{"compound": "Be2PtMn2", "space_group": "No. 65", "method": "r2SCAN+rVV10", "V/N [Å3/atom]": 12}
{"compound": "Ru2USb", "space_group": "No. 194", "method": "DFT (PBE)", "density ρ [g/cm^3]": 11.97, "energy above the lowest-energy combination of other phases [meV atom⁻¹]": 101, "cohesive energy (E_coh) [eV per atom]": 5.84, "DOS at E_F [per eV per atom]": 1.43}